We ran HSE12s on a (11-20)-oriented WTaTi surface [#156] (6.8 Å film) (remark: doubtful: it includes the strain energy of another functional's geometry) and found that its surface energy per unit area is 2.84 J m⁻².
We ran HSE06 hybrid DFT on a (100)-oriented IrFeB surface [#43] (8.4 Å film) (remark: doubtful: it includes the strain energy of another functional's geometry) and found that its surface energy per unit area is 2.15 J m⁻².
When the (100) surface of Sc2Te [C2/m] (7.5 Å film) is calculated with DFT (PBEsol), the surface energy per unit area is 0.64 J m⁻².
When a (010)-oriented CuGe2As3 surface [#44] (17.7 Å film) is calculated with WC (remark: doubtful: it includes the strain energy of another functional's geometry), the surface energy per unit area is 0.71 J m⁻².
When a (001)-oriented Co2Ir surface [#12] (5.8 Å film) is calculated with r2SCAN meta-GGA (remark: doubtful: it includes the strain energy of another functional's geometry), the surface energy per unit area is 2.33 J m⁻².
We ran DFT-LDA on a (010)-oriented Ni2Pt surface [#63] (11.0 Å film) (remark: doubtful: it includes the strain energy of another functional's geometry) and found that its surface energy per unit area is 2.48 J m⁻².
When a (100)-oriented Pb2OF2 surface [#137] (16.3 Å film) is calculated with r2SCAN meta-GGA, the surface energy per unit area is 0.35 J m⁻².
We ran HSEsol on a (100)-oriented MgLiBN2 surface [#119] (15.1 Å film) (remark: doubtful: it includes the strain energy of another functional's geometry) and found that its surface energy per unit area is 0.76 J m⁻².